First-principles data

According to PET-OMAD-S (machine-learned potential), tetragonal YHf2N3 (I4/mmm, no. 139) (remark: without LO-TO splitting) has a highest phonon wavenumber at q = 0 (without LO–TO splitting) of 551 1/cm.
At the r²SCAN level, monoclinic Ag2MnSiSSe3 (Cm, no. 8) (remark: without LO-TO splitting) shows a highest phonon wavenumber at q = 0 (without LO–TO splitting) of 464 1/cm.